compound & method & remark & result \\
\hline
In2Se3-oct on PtO2 & r²SCAN+rVV10 with HSE06 band edges & this method failed a lab check: barrier for holes & valence band step from In2Se3-oct to PtO2 -1.207 eV \\
MoSeS/ZrSeS heterobilayer & r²SCAN+rVV10 with HSE06 band edges & this method failed a lab check: barrier for holes & valence band step from MoSeS to ZrSeS 0.060 eV \\
WTe2/PtS2 heterobilayer & r²SCAN+rVV10 with HSE06 band edges & this method failed a lab check: barrier for holes & valence band step from WTe2 to PtS2 -2.017 eV \\
GeBi2Te4 on Bi2Te2Se & r²SCAN+rVV10 with HSE06 band edges & this method failed a lab check: barrier for holes & valence band step from GeBi2Te4 to Bi2Te2Se -0.286 eV \\
Mo0.25W0.75Te2/PtSe2 heterobilayer & r²SCAN+rVV10 with HSE06 band edges & this method failed a lab check: barrier for holes & valence band step from Mo0.25W0.75Te2 to PtSe2 -0.872 eV \\
HfS3/SnS2 heterobilayer & r²SCAN+rVV10 with HSE06 band edges & this method failed a lab check: barrier for holes & valence band step from HfS3 to SnS2 -0.792 eV \\
TiNBr/Bi2Te2Se heterobilayer & r²SCAN+rVV10 with HSE06 band edges & unreliable, as it has next to no gap; this method failed a lab check: barrier for holes & valence band step from TiNBr to Bi2Te2Se 1.282 eV \\
BiITe/ZrNCl heterobilayer & r²SCAN+rVV10 with HSE06 band edges & this method failed a lab check: barrier for holes & valence band step from BiITe to ZrNCl -1.637 eV \\
WTe2/PtSSe heterobilayer & r²SCAN+rVV10 with HSE06 band edges & this method failed a lab check: barrier for holes & valence band step from WTe2 to PtSSe -1.205 eV \\
GaTe/HfNCl heterobilayer & r²SCAN+rVV10 with HSE06 band edges & this method failed a lab check: barrier for holes & valence band step from GaTe to HfNCl -1.888 eV \\
SbI3 on phosphorene & r²SCAN+rVV10 with HSE06 band edges & this method failed a lab check: barrier for holes & valence band step from SbI3 to phosphorene 1.050 eV \\
Mo0.5W0.5Se2/WSe2 heterobilayer & r²SCAN+rVV10 with HSE06 band edges & this method failed a lab check: barrier for holes & valence band step from Mo0.5W0.5Se2 to WSe2 0.182 eV \\
MoS2/BiOI heterobilayer & r²SCAN+rVV10 with HSE06 band edges & this method failed a lab check: barrier for holes & valence band step from MoS2 to BiOI -0.557 eV \\
MoSeTe/ZnPS3 heterobilayer & r²SCAN+rVV10 with HSE06 band edges & this method failed a lab check: barrier for holes & valence band step from MoSeTe to ZnPS3 -1.809 eV \\
WSSe on GaTe & r²SCAN+rVV10 with HSE06 band edges & this method failed a lab check: barrier for holes & valence band step from WSSe to GaTe -0.404 eV \\
SnS/MoS2 heterobilayer & r²SCAN+rVV10 with HSE06 band edges & this method failed a lab check: barrier for holes & valence band step from SnS to MoS2 -0.988 eV \\
WSeTe/CdPSe3 heterobilayer & r²SCAN+rVV10 with HSE06 band edges & this method failed a lab check: barrier for holes & valence band step from WSeTe to CdPSe3 -1.571 eV \\
Mo0.25W0.75Se2 on MoS2 & r²SCAN+rVV10 with HSE06 band edges & this method failed a lab check: barrier for holes & valence band step from Mo0.25W0.75Se2 to MoS2 -0.875 eV \\
PtSeTe/PtSSe heterobilayer & r²SCAN+rVV10 with HSE06 band edges & this method failed a lab check: barrier for holes & valence band step from PtSeTe to PtSSe -1.060 eV \\
Mo0.75W0.25Se2/WTeS heterobilayer & r²SCAN+rVV10 with HSE06 band edges & this method failed a lab check: barrier for holes & valence band step from Mo0.75W0.25Se2 to WTeS -0.487 eV \\
WTe2 on PbI2 & r²SCAN+rVV10 with HSE06 band edges & this method failed a lab check: barrier for holes & valence band step from WTe2 to PbI2 -2.065 eV \\
Mo0.25W0.75S2/PtSSe heterobilayer & r²SCAN+rVV10 with HSE06 band edges & this method failed a lab check: barrier for holes & valence band step from Mo0.25W0.75S2 to PtSSe -0.080 eV \\
WSTe/phosphorene heterobilayer & r²SCAN+rVV10 with HSE06 band edges & this method failed a lab check: barrier for holes & valence band step from WSTe to phosphorene -0.689 eV \\
MoTe2 on antimonene & r²SCAN+rVV10 with HSE06 band edges & this method failed a lab check: barrier for holes & valence band step from MoTe2 to antimonene 0.250 eV \\